First-principles data

TiTaAl4 (Amm2), (010) surface, 7.8 Å film
functional: GGA-PBEsol
average nearest-neighbor distance: 2.730 Å
film thickness t from the outermost nuclear positions: 6.161 Å
shortest interatomic distance d_min: 2.671 Å

TaNSe (P4/nmm)
functional: GGA-PBEsol
elastic constant C33: 282.8 GPa
elastic constant C44: 64.68 GPa
ν (Hill average): 0.349
v_L (polycrystal): 5.070 km s⁻¹
v_t (polycrystal): 2.443 km s⁻¹
Θ_D (elastic): 342.1 K

rhombohedral BST50 (R3m), nitrogen incorporated on the oxygen sublattice (N_O) (5-fold site), N doping level: 8.33%
functional: GGA-PBEsol
total spin moment per cell: 0.999 μ_B

monoclinic In2SnSiO7 (Cm), (010) slab, 13.3-Å-thick slab
functional: GGA-PBE
remark: doubtful: it includes the strain energy of another functional's geometry
surface energy: 1.00 J/m2

germanium monosulfide, 2D form
functional: GGA-PBEsol
lattice parameter a: 3.748 Å
average nearest-neighbor distance: 2.372 Å
distance between the outermost atomic planes: 2.404 Å
mean nearest-neighbour (NN) distance of sulfur for a coordination number of 3: 2.470 Å

CsCl-type iron rhodium
functional: GGA-PBEsol
remark: doubtful
DOS near E_F (about ±0.4 eV): 1.036 states/eV per atom

monoclinic Y3Sc3FeSbP (Pm)
functional: r²SCAN
mass density: 4.943 g/cm^3
average nearest-neighbor distance: 2.805 Å
lattice parameter a: 7.662 Å
unit-cell edge length b: 3.993 Å
unit cell dimension c: 7.717 Å
interaxial angle β in the conventional cell: 119.7 degrees

hexagonal MoSeTe (P-6m2), phosphorus incorporated on the selenium sublattice (P_Se), 1 in every 8 substituted
functional: rev-vdW-DF2
substitution energy: 0.97 eV